methylated amorphous SiO$_{2}$ with 2.8 Si-CH$_{3}$/nm² and 1.4 OH/nm² (model of SiOCH), reaction O-[C3H9Si]* + TaCl5 → O-TaCl4* + [C3H9Si]Cl at a full inhibitor layer of (dimethylamino)trimethylsilane (bound by SiMe3(NMe2) + H* → SiC3H9* + C2H7N; 0.7 per nm²), surface cell area 1.45 nm²
functional: optB88-vdW//r²SCAN+rVV10
remark: not checked against measurements; one patch of a glass that a learned potential made; the slab may have a lower form
E$_{TS}$ relative to the separated reactants: 1.01 eV
activation barrier relative to the adsorbed state: 1.72 eV
energy change of reaction from isolated reactants to adsorbed products: -0.85 eV
E(separated products) − E(separated reactants): -0.15 eV

pristine Ru(0001), reaction [C6H17N2Si]* + HfI4 → I* + [C6H17N2Si]HfI3* at a full inhibitor layer of bis(dimethylamino)dimethylsilane (bound by SiMe2(NMe2)2 → SiC6H17N2* + ½ H2; 1.9 per nm²), surface cell area 1.57 nm²
functional: optB88-vdW//r²SCAN+rVV10
remark: not checked against measurements; a higher saddle may lie on the way; an unconfirmed saddle
E$_{TS}$ relative to the separated reactants: -0.06 eV
activation barrier relative to the adsorbed state: 0.57 eV